Simulation summary

A Zn atom (bonded to 4 O; 3.76 Å from the defect) at interstitial H (charge -1; as H on metal; nearest metals Zn at 1.6 Å, In at 2.1 Å, Ga at 2.3 Å, Ga at 2.9 Å and Ga at 3.0 Å) in amorphous InGaZnO4 quenched at 270 K/ps was studied in r²SCAN (remark: not checked against measurements; a learned potential made the glass; usually not the lowest form at this charge; without the cell's charged background, about 0.2 eV higher per unit of positive charge; with the core hole its sign may differ), where its Zn 1s binding energy shift in the initial-state approximation, relative to the Zn mean in the pristine film equals -0.57 eV and its Zn 1s binding energy shift in the initial-state approximation, relative to the same atom without the defect equals -0.17 eV.

A Zn atom (bonded to 4 O; 2.36 Å from the defect) at interstitial H (charge +1; as a hydroxyl; nearest metals Zn at 2.4 Å, Ga at 2.4 Å, Ga at 2.5 Å, Ga at 2.5 Å and Zn at 2.6 Å) in amorphous In-Ga-Zn oxide (In:Ga:Zn = 1:3:6) was studied in r²SCAN (remark: not checked against measurements; a learned potential made the glass; includes a lasting rearrangement of the glass; without the cell's charged background, about 0.2 eV higher per unit of positive charge; with the core hole its sign may differ), where its Zn 1s binding energy shift in the initial-state approximation, relative to the Zn mean in the pristine film equals 0.16 eV and its Zn 1s binding energy shift in the initial-state approximation, relative to the same atom without the defect equals 0.02 eV.

Within r²SCAN, a Zn atom (bonded to 4 O; 3.16 Å from the defect) at an O vacancy (charge +2; the missing O was bonded to 1 Ga and 2 Zn; nearest metals Zn at 1.9 Å, Zn at 2.1 Å, Ga at 2.6 Å, Ga at 3.1 Å and Zn at 3.2 Å) in amorphous In-Ga-Zn-O (In:Ga:Zn = 1:1:2) (remark: not checked against measurements; a learned potential made the glass; without the cell's charged background, about 0.2 eV higher per unit of positive charge; with the core hole its sign may differ) is found to have a Zn 1s binding energy shift in the initial-state approximation, relative to the Zn mean in the pristine film of -0.09 eV and a Zn 1s binding energy shift in the initial-state approximation, relative to the same atom without the defect of -0.09 eV.

A Zn atom (bonded to 4 O; 3.67 Å from the defect) at interstitial H (charge -1; as H on metal; nearest metals Zn at 1.8 Å, Zn at 1.9 Å, In at 2.1 Å, Zn at 2.9 Å and Zn at 3.0 Å) in amorphous In-Zn mixed oxide with a molar In-to-Zn ratio of 1:3 was studied in r²SCAN (remark: not checked against measurements; a learned potential made the glass; usually not the lowest form at this charge; without the cell's charged background, about 0.2 eV higher per unit of positive charge; with the core hole its sign may differ), where its Zn 1s binding energy shift in the initial-state approximation, relative to the Zn mean in the pristine film equals 0.12 eV and its Zn 1s binding energy shift in the initial-state approximation, relative to the same atom without the defect equals 0.04 eV.

Within r²SCAN, a Zn atom (bonded to 5 O; 3.07 Å from the defect) at an O vacancy (charge +2; the missing O was bonded to 1 In and 3 Zn; nearest metals Zn at 2.4 Å, Zn at 2.4 Å, Zn at 2.4 Å, In at 2.6 Å and Zn at 3.1 Å) in amorphous In-Ga-Zn oxide (In:Ga:Zn = 1:1:4) (remark: not checked against measurements; a learned potential made the glass; includes a lasting rearrangement of the glass; without the cell's charged background, about 0.2 eV higher per unit of positive charge; with the core hole its sign may differ) is found to have a Zn 1s binding energy shift in the initial-state approximation, relative to the Zn mean in the pristine film of 0.31 eV and a Zn 1s binding energy shift in the initial-state approximation, relative to the same atom without the defect of 0.01 eV.